[HSE06 ΔSCF on r²SCAN+rVV10 geometries] hydroxylated α-cristobalite SiO₂(101) (single silanols, 4.9 OH/nm²), surface Si atom (bonded to 3 O, and to Si of the adsorbate; 1.7 Å below the adsorbate-free surface's top heavy atom) beside reacted SiF2 (turned into F2HOSi (with OH from the slab, on Si)), adsorbate coverage of 0.61 per nm² (remark: its lab check passed, but had no case like this; other products may be lower): core-level Si 2p3/2 binding energy (from the vacuum level of the adsorbate-free surface, calibrated to one measured line) = 108.16 eV, core-level Si 2p3/2 binding-energy shift (relative to the substrate's own line) = -0.53 eV